{"compound": "Ag", "space_group": "Fm3̄m", "system": "freestanding 1.19-nm-thick (111)-oriented thin film, 5 ML thick", "method": "r²SCAN", "remark": "not checked against measurements", "per-atom excess energy E_exc vs. bulk (0 K) [eV atom⁻¹]": 0.166, "excess energy normalized by the nominal surface area at 0 K [J m-2]": 0.91}
{"compound": "SiH₃SiH₂ surface species on a Mo₃Si(110) slab with silicon termination", "method": "optB88-vdW//rev-vdW-DF2", "remark": "the same calculation in rev-vdW-DF2 missed its lab check; an adsorbate has partly split", "ΔEf [SiH₄(g)/H₂(g) reference] [eV]": -1.66}
{"compound": "reaction star-C4* → CCC* + C* on Si-terminated MnP-type RhSi(011) (axes b < a < c)", "system": "star-C4: three bare carbon atoms around a fourth", "method": "RPBE//rev-vdW-DF2", "remark": "not checked against measurements", "ΔrE for separately adsorbed species [eV]": -0.43}
{"compound": "t-phase (P42/nmc) HfO₂ with La dopants on 6.25% of cation sites and both compensating (1.56%) and uncompensated (3.12%) vacancies on the O sublattice", "system": "σ = 0, single SQS configuration, Hf₃₀La₂O₆₁", "method": "HSE06", "remark": "not checked against measurements; the tetragonal cell is distorted, and is tetragonal only on average", "shortest pseudocubic lattice parameter [Å]": 5.118, "intermediate pseudocubic lattice parameter [Å]": 5.118, "length of the longest pseudocubic cell edge [Å]": 5.158}
{"compound": "wurtzite AlN with Sr on 12.5% of the cation sites and Sn on 12.5% of the cation sites", "system": "stress-free, one quasi-random Al36Sr6Sn6N48 cell", "method": "r2SCAN+rVV10", "average Born effective charge of N perpendicular to the c axis [e]": -2.63, "mean c-axis Born effective charge of N [e]": -2.72}
{"compound": "H transfer from adsorbed CH₃CH₂CH₃ to the Ni/Si-terminated NiSi(010) surface (unit cell with b < a < c) to give CH₃CH₂CH₂* and H*", "method": "optB88-vdW//rev-vdW-DF2", "remark": "the same calculation in rev-vdW-DF2 missed its lab check", "activation energy from the adsorbed reactant [eV]": 1.34, "transition-state energy relative to the gas-phase reactant [eV]": 0.96}
{"compound": "Ti:HfO₂ in the non-polar Pbcn phase, 6.25% Ti on cation sites", "system": "epitaxial constraint: polar phase (111), biaxial strain +2%, orientation of lowest energy for this phase, 1 SQS, Hf₃₀Ti₂O₆₄", "method": "r²SCAN", "remark": "not checked against measurements", "shortest pseudocubic lattice parameter [Å]": 4.982, "intermediate pseudocubic lattice parameter [Å]": 5.168, "length of the longest pseudocubic cell edge [Å]": 5.558}
{"compound": "Ba-doped m-ZrO₂ (P21/c), 6.25 cat% Ba, with 3.12% compensating O vacancies", "system": "σ = 0, single SQS configuration, Zr₃₀Ba₂O₆₂", "method": "r²SCAN", "remark": "not checked against measurements", "energy referenced to the polar Pca21 structure [meV per formula unit]": -23.2}
{"compound": "bare RuAl(110)", "system": "S atom (bonded to 2 Ru and Al of the surface) of adsorbed atomic S, coverage 1.00 per nm²", "method": "RPBE ΔSCF on r2SCAN+rVV10 geometries", "remark": "not checked against measurements", "work-function-corrected S 2p3/2 binding energy shift vs. S with 2 bonded H neighbours in H₂S vapour (Φ of the adsorbate-free surface added) [eV]": -4.23}
{"compound": "e + IrI(CO)₂ → I + Ir(CO)₂+ + 2e (dissociative ionization, gas phase)", "method": "PBE0-D3(BJ)//ωB97X-D3(BJ)", "remark": "not checked against measurements; a ground state's spin is unsure", "thermodynamic energy threshold E_thr at 0 K [eV]": 11.36}
{"compound": "3C-SiC", "system": "O substitutional on C, [defect] = 1×10²⁰ cm⁻³, q = +2, ignoring scattering from mobile carriers", "method": "PBEsol (partly with r2SCAN force constants) + T-matrix and Boltzmann transport", "remark": "the same calculation in r2SCAN missed its lab check on dopants that give free carriers", "average phonon-defect scattering rate at 2 THz due to the mass difference only [ns⁻¹]": 0.0015, "average phonon-defect scattering rate at 3 THz due to the mass difference only [ns⁻¹]": 0.0081, "average phonon-defect scattering rate at 4 THz due to the mass difference only [ns⁻¹]": 0.028, "average phonon-defect scattering rate at 6 THz due to the mass difference only [ns⁻¹]": 0.18, "average phonon-defect scattering rate at 8 THz due to the mass difference only [ns⁻¹]": 0.87, "average phonon-defect scattering rate at 12 THz due to the mass difference only [ns⁻¹]": 0.71}
{"compound": "(Y, Ta) co-doped SrTiO₃ perovskite (1 Y and 1 Ta on Ti sites per 4 f.u.)", "system": "most favorable arrangement found, P1 symmetry, no external stress", "method": "r2SCAN+rVV10", "remark": "not checked against measurements", "mean tantalum–ligand distance [Å]": 1.982, "shortest Ta bond length [Å]": 1.952, "ECoN(Ta)": 5.9, "max. Ta displacement from ideal site [Å]": 0.07, "max. O displacement from ideal site [Å]": 0.58}
{"compound": "RuO₄ at the CH₃-terminated Si(111) surface, one CH₃ per topmost Si", "system": "molecular adsorption, coverage 0.87 nm⁻²", "method": "r2SCAN+rVV10", "remark": "the gap nearly closes, so it's sensitive to the cell and method; at best metastable, as a reacted form is lower in r2SCAN+rVV10", "sum of the net atomic Bader charges over the adsorbate [e]": -0.36, "vacuum level shift upon adsorption [eV]": 1.41, "unsigned net spin moment of the adsorbate by Hirshfeld population analysis [μB]": 0.35}
{"compound": "pristine (110) facet of InP", "system": "reaction AsH2C(CH3)3(g) → AsHC(CH3)3* + H* (dissociative adsorption; AsHC(CH3)3 goes to the In atom and H to the P atom) at two top atoms that surface each other across a trough (bare In and bare P), computational cell spanning 1.47 nm^2", "method": "transition-state theory on HSE06-D3(BJ)//r2SCAN+rVV10", "remark": "r2SCAN+rVV10 missed its lab check on barriers", "log10 of the rate constant (s⁻¹) for reaction from the adsorbed state at 400 °C": 9.9, "log10 of the rate constant (s⁻¹) for reaction from the adsorbed state at 550 °C": 10.5, "log10 of the rate constant (s⁻¹) for reaction from the adsorbed state at 700 °C": 10.8}
{"compound": "reaction Mo(CH3C(CH2)(CH3)N)((CH3)3CN)* → Mo((CH3)3CN)* + CH3C(CH2)(CH3)N* on Si-terminated tetragonal MoSi2(112)", "method": "harmonic transition-state theory on optB88-vdW//rev-vdW-DF2", "remark": "the same calculation in rev-vdW-DF2 missed its lab check on barriers; the surface itself rearranges; a much lower path may exist; no saddle, and the path may rise further", "log10 of the backward rate constant in site⁻¹ s⁻¹ at 300 °C and unit coverages": 2.8}
{"compound": "gaseous RuCp(SiH3)(CO)", "system": "name: carbonyl(cyclopentadienyl)(silyl)ruthenium", "method": "ωB97M-V//ωB97X-D3(BJ)", "change in cation energy upon geometry optimization from the neutral structure [eV]": -0.75, "E(anion, rearranged minimum) − E(anion, neutral geometry) [eV]": -0.80}